amorphous SiO2 surface bearing 4.1 OH groups per nm², reaction Ru(tmm)(CO)3 → Ru(tmm)(CO)2* + CO (Ru(tmm)(CO)3 = tricarbonyl(trimethylenemethane)ruthenium) at a full inhibitor layer of octylphosphonic acid (bound by OctPO3H2 + OH* → PC8H18O3* + H2O; 4.1 per nm²), less one molecule per cell,, 1.45 nm² slab cell, gas phase at 10 Pa by transition-state theory on HSE06-D3(BJ)//r²SCAN+rVV10 (remark: not checked against measurements; a higher saddle may lie on the way; from a constrained structure, not a true saddle; one patch of a glass that a learned potential made; the reference layer relaxed to a lower form; the separated products may be too high; the slab has a lower form; with estimated vibrations) → log10 of net reaction events per site per second at 150 °C, disregarding competing reactions -25.4, log10 of net reaction events per site per second at 250 °C, disregarding competing reactions -20.9, log10 of net reaction events per site per second at 350 °C, disregarding competing reactions -17.8
amorphous Ta2O5 with 4.7 OH per nm², carrying the product of O-H* + MoO2(acac)2 → O-MoO2(acac)* + Hacac, reaction MoO2(acac)* + H2 → MoHO2* + Hacac, 1.27 nm² cell, gas at 10 Pa by transition-state theory on ωB97M-V//r²SCAN+rVV10 (remark: not checked against measurements; one patch of a glass that a learned potential made; the precursor's own reaction is doubtful; the reference surface relaxed to a lower form; the slab has a lower form) → k_B T² d ln k/dT for the reaction from the adsorbed state at 250 °C 1.53 eV, log10(k/s⁻¹) from the adsorbed state at 250 °C -3.6, lg(k_rev/s⁻¹), T = 250 °C -0.2, k_B T² d ln k_des/dT for the gaseous product at 250 °C 1.58 eV, log10(k_des/s⁻¹) of the gaseous product at 250 °C 4.0, log10 of the reactive sticking coefficient at 250 °C -16.4
amorphous HfO2 with 6.7 OH per nm², H2O adsorbed on a full inhibitor layer of octylphosphonic acid (bound by OctPO3H2 + OH* → PC8H17O3* + H* + H2O; 5.0 per nm²), 1.19 nm² cell by r²SCAN+rVV10 (remark: this method missed its lab check on layers' densities and losses; one patch of a glass that a learned potential made) → E_ads of the molecule (negative = bound) -0.31 eV
wurtzite CoO(0001) with 5.7 bridging OH per nm² (a model of cobalt's native oxide), carrying the product of Ru(tmm)(CO)3 → C7H5O3Ru* + H* (by C-H scission, and then H2O leaves to the gas, taking the surface's OH with it), reaction Ru(CO)3(C4H5)* + H2 → Ru(CO)2(C4H5)(H2)* + CO, 1.40 nm² cell by r²SCAN+rVV10 (remark: not checked against measurements; a lower path may exist; the precursor's own reaction is doubtful) → transition-state energy relative to the adsorbed state 1.87 eV, energy of the transition state with respect to the separated reactants 1.58 eV
bare W(110), reaction W(CO)6 → W(CO)5* + CO* at a full inhibitor layer of aniline (bound by aniline → C6H6N* + ½ H2; 2.7 per nm²), less one molecule per cell,, 1.48 nm² cell by r²SCAN+rVV10 (remark: not checked against measurements; other bonds change too) → energy of the adsorbed products relative to the separated reactants -4.31 eV
bare Ru(0001), reaction Ru(EtCp)(dmpd) → C14H19Ru* + H* (by C-H scission; Ru(EtCp)(dmpd) = (2,4-dimethylpentadienyl)(ethylcyclopentadienyl)ruthenium) at a full inhibitor layer of ethanol (bound by EtOH → C2H5O* + ½ H2; 5.7 per nm²), less one molecule per cell,, 1.57 nm² cell, gas at 10 Pa by transition-state theory on optB88-vdW//r²SCAN+rVV10 (remark: not checked against measurements; assumes that the H is carried off; the inhibitors move aside, over an unknown barrier; with estimated vibrations) → log10 of net reaction events per site per second at 150 °C, disregarding competing reactions -8.4, log10 of net reaction events per site per second at 250 °C, disregarding competing reactions -7.0, log10 of net reaction events per site per second at 350 °C, disregarding competing reactions -6.0
TiN(111) covered by a complete O layer continuing the N sublattice, with H on one third of the O atoms, reaction O-H* + MoO2(acac)2 → O-MoO2(acac)* + Hacac (MoO2(acac)2 = bis(acetylacetonato)dioxomolybdenum), cell footprint 1.62 nm² by r²SCAN+rVV10 (remark: other bonds change too) → r(Mo–O) for the bond formed, product structure 2.12 angstrom
W native oxide, modeled as a-WO3 with 4.1 OH/nm², reaction O-[C5H13O2Si]* + MoO2Cl2 → O-MoOCl2(O[C5H13O2Si])* at a full inhibitor layer of trimethoxy(propyl)silane (bound by Si(nPr)(OMe)3 + H* → SiC5H13O2* + CH4O; 2.0 per nm²), less one molecule per cell,, 1.46 nm² slab cell, gas phase at 10 Pa by transition-state theory on rev-vdW-DF2//r²SCAN+rVV10 (remark: not checked against measurements; from a constrained structure, not a true saddle; one patch of a glass that a learned potential made; with estimated vibrations) → log10(k/s⁻¹) from the adsorbed state at 400 °C -0.6
a-Si3N4 with an areal density of 4.3 per nm² for NH2 and 4.3 per nm² for NH, reaction [C8H17O3P]H* + MoO2Cl2 → [C8H17O3P]MoO2Cl* + HCl at a full inhibitor layer of octylphosphonic acid (bound by OctPO3H2 + NH2* → PC8H18O3* + NH3; 4.3 per nm²), less one molecule per cell,, cell footprint 1.16 nm² by optB88-vdW//r²SCAN+rVV10 (remark: not checked against measurements; an unconfirmed saddle; its edge-sharing tetrahedra may be unusually reactive; one patch of a glass that a learned potential made; the reference layer relaxed to a lower form; the slab has a lower form) → energy of the transition state with respect to the separated reactants -0.06 eV, transition-state energy relative to the adsorbed state 0.60 eV
OH-covered Cu2O(100) (5.6 bridging OH per nm²), a model for native Cu oxide, reaction O-[C6H11]* + Ru(EtCp)2 → O-Ru(EtCp)* + [C6H11]EtCp (Ru(EtCp)2 = bis(ethylcyclopentadienyl)ruthenium) at a full inhibitor layer of 3-hexyne (bound by hexyne + H* → C6H11*; 2.8 per nm²), 1.43 nm² slab cell, gas phase at 10 Pa by transition-state theory on rev-vdW-DF2//r²SCAN+rVV10 (remark: not checked against measurements; from a constrained structure, not a true saddle; the final products' energy is unknown; with estimated vibrations) → log10 of net reaction events per site per second at 150 °C, disregarding competing reactions -53.2, log10 of net reaction events per site per second at 250 °C, disregarding competing reactions -43.1, log10 of net reaction events per site per second at 350 °C, disregarding competing reactions -36.2
bare Ir(111), (cyclopentadienyl)tris(dimethylamido)hafnium adsorbed, 1.02 nm² cell by rev-vdW-DF2//r²SCAN+rVV10 (remark: this method missed its lab check on desorption; crowded by its periodic images; the adsorbed molecule has a nearly broken bond) → E_ads of the molecule (negative = bound) -3.17 eV
amorphous MoO3 with 4.1 OH per nm² (a model of molybdenum's native oxide), carrying the product of Ru(PhEt)(Et-chd) → Ru(PhEt)* + Et-chd, reaction Ru(PhEt)* + H2 → Ru(H2)* + PhEt, cell footprint 1.46 nm² by optB88-vdW//r²SCAN+rVV10 (remark: not checked against measurements; a lower path may exist; from a constrained structure, not a true saddle; its electronic state is in doubt; one patch of a glass that a learned potential made; the precursor's own reaction is doubtful) → energy of the transition state with respect to the separated reactants 0.45 eV
Si0.5Ge0.5(100) with Si-OH and Ge-H on every dimer, zigzagging between the two sides of the row, bis(ethylcyclopentadienyl)ruthenium adsorbed on a full inhibitor layer of (dimethylamino)trimethylsilane (bound by SiMe3(NMe2) + H* → SiC3H9* + C2H7N; 3.3 per nm²), less one molecule per cell,, cell footprint 1.22 nm² by transition-state theory on HSE06-D3(BJ)//r²SCAN+rVV10 (remark: not checked against measurements; one random arrangement of the alloy; with estimated vibrations) → Arrhenius E_a for molecular desorption at 250 °C 0.88 eV, log10[k_des,mol (s⁻¹)] at 150 °C 7.7, log10[k_des,mol (s⁻¹)] at 250 °C 9.8, log10[k_des,mol (s⁻¹)] at 350 °C 11.1
H-capped silicon (100)-(2×1) surface, one H on each atom of the dimers, bis(tert-butylimido)bis(dimethylamido)molybdenum adsorbed, cell footprint 2.36 nm² by transition-state theory on r²SCAN+rVV10 (remark: not checked against measurements) → log10[k_des,mol (s⁻¹)] at 150 °C 12.6
amorphous InGaZnO4 with 6.9 OH per nm², (cyclopentadienyl)tris(dimethylamido)hafnium adsorbed, 1.16 nm² cell by rev-vdW-DF2//r²SCAN+rVV10 (remark: not checked against measurements; one patch of a glass that a learned potential made; the slab has a lower form) → E_ads of the molecule (negative = bound) -2.13 eV
clean (111) facet of Cu, bis(diethylamino)silane adsorbed on a full inhibitor layer of butanethiol (bound by BuSH → C4H9S* + ½ H2; 6.1 per nm²), cell footprint 1.48 nm² by rev-vdW-DF2//r²SCAN+rVV10 (remark: not checked against measurements) → E_ads of the molecule (negative = bound) -0.44 eV
bare Co(0001), reaction Hf(NEtMe)4 → Hf(NEtMe)3* + NEtMe* (Hf(NEtMe)4 = tetrakis(ethylmethylamido)hafnium), 1.47 nm² cell by optB88-vdW//r²SCAN+rVV10 (remark: r2SCAN+rVV10 missed its lab check on barriers; from a constrained structure, not a true saddle) → transition-state energy relative to the adsorbed state 0.30 eV, energy of the transition state with respect to the separated reactants -1.98 eV